With r²SCAN-D4/SMD//B3LYP-D4, we obtain for the aqueous cleavage of the Ge-H bond of GeH(SiH3)2-H (a cluster model of SiGe) by OH⁻ (3 further explicit waters, etchant at 1 mol/L, direct path with no adduct) (remark: this method missed its lab check; ωB97M-V's barriers for Ge and SiGe are far above those from measured etch rates) an overall free-energy barrier ΔG‡ (25 °C, largest climb from the reactants or any earlier minimum) of 113.2 kJ mol⁻¹ and a log10 of the pseudo-first-order Eyring rate constant per bond in s⁻¹ at 25 °C and 1 mol/L etchant of -7.0.
Calculations on the aqueous cleavage of the Si-H bond of Si(SiH3)(CH3)(OH)-H (a cluster model of silicon with carbon) by OH⁻ (3 further explicit waters, etchant at 1 mol/L, an alternative to the lowest path found, associative path) with ωB97M-V/C-PCM//B3LYP-D4 (remark: this method missed its lab check) yield an overall free-energy barrier ΔG‡ (25 °C, largest climb from the reactants or any earlier minimum) of 56.5 kJ mol⁻¹.
With DLPNO-CCSD(T)/CBS//B3LYP-D4 plus ωB97M-V/SMD solvation, we obtain for Si–Ge bond cleavage in SiH$_{2}$(GeH$_{3}$)-GeH$_{3}$ (a cluster model of SiGe) by F⁻ in aqueous solution (3 extra explicit H2O, [etchant] = 1 M, associative pathway) (remark: this method missed its lab check; ωB97M-V's barriers for Ge and SiGe are far above those from measured etch rates) an overall free-energy barrier ΔG‡ (25 °C, largest climb from the reactants or any earlier minimum) of 89.4 kJ mol⁻¹ and a log10 of the pseudo-first-order Eyring rate constant per bond in s⁻¹ at 25 °C and 1 mol/L etchant of -2.9.
With LC-ωPBE-D3(BJ)/SMD//B3LYP-D4, we obtain for the aqueous cleavage of the Si-N bond of Si(CH2SiH3)(OH)2-NHSiH3 (a cluster model of SiCN) by OH⁻ (3 further explicit waters, etchant at 1 mol/L, an alternative to the lowest path found, associative path) (remark: this method missed its lab check; ωB97M-V's Si-N barriers are far below those from measured etch rates) an overall free-energy barrier ΔG‡ (25 °C, largest climb from the reactants or any earlier minimum) of 76.0 kJ mol⁻¹.
With r²SCAN-D4/SMD//B3LYP-D4, we obtain for the aqueous cleavage of the Si-Si bond of SiH2(OH)-SiH2CH3 (a cluster model of carbon-doped silicon) by HF2⁻ (3 further explicit waters, etchant at 1 mol/L, associative path) (remark: this method missed its lab check) an overall free-energy barrier ΔG‡ (25 °C, largest climb from the reactants or any earlier minimum) of 84.1 kJ mol⁻¹ and a log10 of the pseudo-first-order Eyring rate constant per bond in s⁻¹ at 25 °C and 1 mol/L etchant of -1.9.
Calculations on the Si(SiH$_{3}$)$_{3}$–Cl + HF reaction in water (Si–Cl cleavage, cluster model of Si following a halogen etch) (3 extra explicit H2O, [etchant] = 1 M, associative pathway) with r²SCAN-D4/SMD//B3LYP-D4 (remark: this method missed its lab check; rough, as its top isn't a saddle; a lower path may exist) yield an overall free-energy barrier ΔG‡ (25 °C, largest climb from the reactants or any earlier minimum) of 63.9 kJ mol⁻¹ and a log10 of the pseudo-first-order Eyring rate constant per bond in s⁻¹ at 25 °C and 1 mol/L etchant of 1.6.
With ωB97M-V/C-PCM//B3LYP-D4, we obtain for the aqueous cleavage of the In-N bond of [In(OH)3-NH2]⁻ (a cluster model of InN in an alkali) by F⁻ (3 further explicit waters, etchant at 1 mol/L, a path on which the metal first binds the new group) (remark: this method missed its lab check; continuum solvation is poor at so high a charge; the metal has fewer neighbors than in many solids, so may react far more easily than its film; the metal may hold too few waters; ωB97M-V's barriers on metals are below measured ones) an overall free-energy barrier ΔG‡ (25 °C, largest climb from the reactants or any earlier minimum) of 22.1 kJ mol⁻¹ and a log10 of the pseudo-first-order Eyring rate constant per bond in s⁻¹ at 25 °C and 1 mol/L etchant of 8.9.
Calculations on the oxidation of the Si-Si bond in the silicon cluster model Si(OH)$_{3}$-SiH$_{3}$ by H$_{2}$O$_{2}$ in aqueous solution (1 further explicit water, etchant at 1 mol/L, an alternative to the lowest path found, one-step oxidation) with DLPNO-CCSD(T)/CBS//B3LYP-D4 plus ωB97M-V/SMD solvation (remark: this method missed its lab check) yield an overall free-energy barrier ΔG‡ (25 °C, largest climb from the reactants or any earlier minimum) of 117.9 kJ mol⁻¹.
Calculations on the aqueous cleavage of the Si-O bond of Si(OH)3-OAs(OH)2 (a cluster model of arsenic-doped oxide) by HF with H3O⁺ (3 further explicit waters, etchant at 1 mol/L, its parts already together, associative path) with LC-ωPBE-D3(BJ)/SMD//B3LYP-D4 (remark: this method missed its lab check) yield an overall free-energy barrier ΔG‡ (25 °C, largest climb from the reactants or any earlier minimum) of 53.9 kJ mol⁻¹ and a lg(k/s⁻¹) per bond from Eyring theory at 25 °C and c(preassociated etchant) = 1 mol/L of 3.4.
With LC-ωPBE-D3(BJ)/SMD//B3LYP-D4, we obtain for the wet-etch step in which aqueous OH⁻ with N(CH$_{3}$)$_{4}$⁺ cleaves the Ge-Ge bond of GeH$_{2}$(GeH$_{3}$)-GeH$_{3}$ (cluster model of Ge) (with 3 extra waters treated explicitly, 1 mol L⁻¹ preassembled etchant, direct pathway involving no adduct) (remark: this method missed its lab check; ωB97M-V's barriers for Ge and SiGe are far above those from measured etch rates) an overall free-energy barrier ΔG‡ (25 °C, largest climb from the reactants or any earlier minimum) of 107.2 kJ mol⁻¹ and a lg(k/s⁻¹) per bond from Eyring theory at 25 °C and c(preassociated etchant) = 1 mol/L of -6.0.
Calculations on Si–H bond rupture in aqueous medium with F⁻ as the etching species (SiGe represented by the cluster Si(GeH$_{3}$)(OH)$_{2}$–H) (associative alternative to the lowest reaction path identified, at 1 M etchant with 3 more explicit waters) with LC-ωPBE-D3(BJ)/SMD//B3LYP-D4 (remark: this method missed its lab check) yield an overall free-energy barrier ΔG‡ (25 °C, largest climb from the reactants or any earlier minimum) of 85.7 kJ mol⁻¹.
Calculations on acid hydrolysis of the Si–N bond of Si(OH)$_{2}$-NH in the Si(OH)$_{2}$NH(SiH$_{2}$NH)$_{3}$ ring (silicon nitride cluster model) with H$_{3}$O⁺ in aqueous solution (associative alternative to the lowest reaction path identified, at 1 M etchant with 3 more explicit waters) with ωB97M-V/SMD//B3LYP-D4 (remark: this method missed its lab check; ωB97M-V's Si-N barriers are far below those from measured etch rates) yield an overall free-energy barrier ΔG‡ (25 °C, largest climb from the reactants or any earlier minimum) of 49.2 kJ mol⁻¹.